[rev-vdW-DF2] Mo on S's site beside a vacancy of S in the same plane in free-standing monolayer 2H-MoS2: favored charge state with the Fermi energy at the gap centre = 0.00 e